SrPd2SnP [I4mm], +2.4% biaxial strain in the (001) plane
functional: r2SCAN meta-GGA
strain component in the direction normal to (001): -2.680 %